At the r2SCANh level, CaCdTi2O6 (P21/m) (remark: without LO-TO splitting) shows a maximum zone-center phonon frequency (no LO-TO splitting) of 817 cm^-1.
According to anisotropic Eliashberg theory in r2SCAN, tetragonal PdAu2Be3 (P4mm, No. 99) has a r2SCAN superconducting critical temperature from the anisotropic Eliashberg equations of 0.6 K.
At the r2SCAN level, SrCu4Zn2 (P21/c) shows a magnetic moment of 0.00 Bohr magnetons per atom.
At the r2SCAN level, anti-post-perovskite V3PN (spin-orbit: if heavy) shows a r2SCAN square-wire resistivity ρ (w = 8 nm, T = 300 K, any SOC correction included) of 61.1 μΩ·cm.
According to r2SCAN+rVV10, orthorhombic RbKSi6As6 (Pmc2_1, No. 26) has a bulk modulus B_0 of 32 GPa.
According to Boltzmann equation in r2SCAN, LiBe2BO4 (Pc) (temperature: 300) has an average κ_L (r2SCAN, 300 K) of 69.0 W/m-K, a minimum over directions of the lattice thermal conductivity κ_l at 300 K from r2SCAN Boltzmann transport of 58.33 W/m-K, a lattice thermal conductivity anisotropy ratio κ_max/κ_min at 300 K (BTE, r2SCAN) of 1.40, an average frequency-normalised phonon linewidth at 300 K (Boltzmann transport, r2SCAN) of 0.34 % and a wave-like tunneling fraction of the lattice thermal conductivity at 300 K from the Boltzmann transport equation with r2SCAN of 0.53 %.
At the HSE06 level, InSiAsSe (R3m) shows a HSE06 hole complexity factor of 4.2, a m_h* in the lightest direction (HSE06) of 0.13 mₑ, a largest principal hole effective mass (HSE06) of 1.84 mₑ, a minimum vertical separation between the two highest valence bands near the VBM (HSE06) of 0.90 eV, an assured valence-band Fermi surface complexity factor N_v*K* from HSE06 of 4.2 and an assured DOS mass m_d* for holes from HSE06 of 0.88 mₑ.
At the Boltzmann equation in the hybrid HSE06 level, BePtS2 (P42/mmc) (temperature: 300) shows a directionally averaged HSE06 κ_L at 300 K of 70.0 W/m-K, a phonon thermal conductivity κ_ph in the direction where it is lowest, from the Boltzmann equation with HSE06 at 300 K of 32.60 W/m-K, a max/min LTC anisotropy at 300 K (DFT-HSE06 + BTE) of 2.72, an average phonon linewidth-to-frequency ratio at 300 K from the Boltzmann transport equation with HSE06 of 0.30 % and a κ_C/(κ_P + κ_C) at 300 K (phonon BTE, HSE06) of 0.00 %.
According to r2SCAN+rVV10, monoclinic MgGe2B12 (C2/m, No. 12) has a shear modulus G of 140 GPa and a modulus of elasticity of 329 GPa.
According to an optimally tuned hybrid (PBE-based, with a spin-orbit correction), orthorhombic Ga3AlN4 (Pmn2_1, No. 31) has a calculated lowest direct band gap minus fundamental band gap from the optimally tuned hybrid of 0.00 eV.
At the r2SCAN level, ScCrS3 (P6322) shows a vertical energy gap from the conduction band edge to the next band up of 0.70 eV, a closest approach in energy of the top valence band to the next lower band around the VBM of 0.12 eV, an effective hole mass m_h* along the direction of smallest mass of 0.72 mₑ, a largest principal effective mass of holes of 1.05 mₑ, a splitting between the spin-up and spin-down valence band maxima of 0.00 eV and a splitting between the top two valence bands at the VBM of 0.18 eV.
At the r2SCAN level, hexagonal HfTi3(20-21) (P6_3/mmc, No. 194) shows a surface energy γ of 2.07 J/m2.